Ti$_{2}$OF$_{5}$ in No. 44 by r2SCAN+U => total magnetic moment per atom 0.12 Bohr magnetons per atom
Ba$_{2}$Cu$_{2}$FeF$_{12}$ in No. 2 by r2SCAN+U => total magnetic moment per atom 0.00 Bohr magnetons per atom
MoC4O4F6 in P-1 by r2SCAN+U+rVV10 => total magnetic moment per atom 0.00 Bohr magnetons per atom
KSrPuF$_{6}$ in No. 163 by r2SCAN => total magnetic moment per atom 0.56 Bohr magnetons per atom
Ca$_{3}$Cr$_{2}$Ti$_{3}$O$_{12}$ in No. 230 by r2SCAN+U => total magnetic moment per atom 0.07 Bohr magnetons per atom
CrSiAsO in No. 129 by r2SCAN => total magnetic moment per atom 0.00 Bohr magnetons per atom
CaFe2P2 in I4/mmm by r2SCAN => total magnetic moment per atom 0.00 Bohr magnetons per atom
PuI$_{3}$ in No. 63 by r2SCAN+rVV10 => total magnetic moment per atom 1.25 Bohr magnetons per atom